First-principles data

Q: What does PBE+D3 give for a (10-10) slab of wurtzite aluminum phosphide (space group P6_3mc) (16.7 Å slab)?
A: The ionization potential is 5.68 eV.

Experiment gives AlN (P63mc) an ionisation energy of 9.5 eV (air-exposed epitaxial film, unchanged after sputter and anneal, synchrotron ARUPS).
Task: estimate the PBE+D2 result for a (10-10) slab of wurtzite aluminum nitride (space group P6_3mc) (8.1 Å slab).
Answer: ionization potential 5.64 eV

Q: What does PBE0@PBE give for a (11-20) slab of wurtzite silicon carbide (7.7 Å film with H-terminated surfaces)?
A: The ionization potential is 6.14 eV.

Task: estimate the rev-vdW-DF2 result for a two-dimensional crystal of CdP2S6Sn (space group R-3) (3 layers thick).
Answer: ionization potential 5.80 eV

Q: What does r2SCAN+rVV10 give for a sheet of Janus SnSSe (space group P3m1) (5 layers) (remark: doubtful)?
A: The ionization potential is 6.69 eV.

Task: estimate the PBE+D3(BJ) result for a two-dimensional crystal of MoS2Se2W (space group Pm) (3 layers thick) (remark: doubtful).
Answer: ionization potential 5.77 eV

Q: What does PBE+D3(BJ) give for a (110) slab of chalcopyrite silver gallium sulfide (space group I-42d) (6.1 Å slab)?
A: The ionization potential is 6.00 eV.

Task: estimate the DFT (LDA) result for a two-dimensional crystal of BiSb3Te6 (space group Cm) (1 layer thick).
Answer: ionization potential 5.09 eV

Q: What does optB88-vdW give for a two-dimensional crystal of Br4CdCl2Ge?
A: The ionization potential is 7.13 eV.

Q: What does HSE03 give for a (010) slab of ordered Sn0.5Ge0.5O2 (space group P2_1/c) (7.0 Å slab)?
A: The ionization potential is 9.05 eV.

Task: estimate the HSE06@PBE result for a (100) slab of AlB2N3 (space group I-4m2) (8.1 Å slab).
Answer: ionization potential 6.38 eV

Q: What does PBEsol+D3(BJ) give for a two-dimensional crystal of ordered In0.5Ga0.5Se (space group R3m) (2 layers thick) (remark: doubtful)?
A: The ionization potential is 5.33 eV.